{"formula": "Cr₂HfS₄", "sg": "No. 12", "case": "at 600 K", "xc": "r2SCAN meta-GGA", "remark": "metallic, and in good metals electrons carry most of the heat; the lattice part leaves out scattering by electrons, so may be too high", "lattice thermal conductivity [W/(m K)]": 1.6, "isotopically pure lattice thermal conductivity [W/(m K)]": 1.6, "lattice thermal conductivity in 100 nm grains [W/(m K)]": 1.3, "lattice thermal diffusivity [mm²/s]": 0.72, "isochoric heat capacity [MJ/(m³ K)]": 2.19, "heat capacity weighted anharmonic linewidth percent of frequency": 6.2}